Calculated properties

[r²SCAN] interstitial H near the interface of amorphous ZrO2 on amorphous Al2O3, 1.7 Å into the amorphous Al2O3 from interface 1, bonded to 1 O at charge +1, bonded to 1 Al at charge -1 (remark: one site in one model; the same calculation in HSE06 missed its lab check): transition level above valence band of amorphous ZrO2 (+1/-1) = 3.07 eV
[HSE06] an O vacancy near the interface of amorphous ZrO2 on amorphous SiO2, 3.1 Å into the amorphous SiO2 from interface 1, at a site bonded to 2 Si (remark: one site in one model; a metastable level; this method missed its lab check): transition level above valence band of amorphous ZrO2 (+2/+1) = 3.31 eV, transition level below conduction band of amorphous ZrO2 (+2/+1) = 1.75 eV, transition level above valence band of amorphous SiO2 (+2/+1) = 4.07 eV, transition level below conduction band of amorphous SiO2 (+2/+1) = 3.41 eV, transition level above valence band of amorphous ZrO2 (+1/0) = 2.39 eV, transition level below conduction band of amorphous ZrO2 (+1/0) = 2.67 eV